First-principles data

Crystal, Space group, System, Method, Surface energy [J/m2]
La-Pt compound LaPt, No. 63, "(001)-oriented surface, top layer half a layer of LaPt, then LaPt", r2SCAN meta-GGA, 1.18
palladium zirconium fluoride (PdZrF6), No. 148, "(0001)-oriented surface, top layer half a layer of Pd, then 3 F", r2SCAN meta-GGA, 0.48